First-principles data

We ran HSE06@PBE on the (112̄0) rhombohedral Al₂PAs surface (No. 160) (film 4.0 angstroms in thickness) and found that its computed band gap is 2.86 eV. When tetragonal Ba₂CaNBi (No. 123) is calculated with PBEsol, the highest zone-centre vibration of the computed cell is 181.7 cm⁻¹. When monoclinic Cr₂Ti₃N₅ (No. 12) is calculated with WC (remark: doubtful: the k-mesh, or the interpolation on it, may be too coarse), the density of states within about 0.4 eV of the Fermi level is 0.419 states/eV per atom. We ran r2SCAN on the neutral point defect Vac_N (next to 1 Ge and 2 Si) in tetragonal GeSi₅N₈ (No. 82) (28-atom simulation cell) and found that its net spin moment of the cell is 1 μB and its largest spin moment on one atom is 0.177 μB.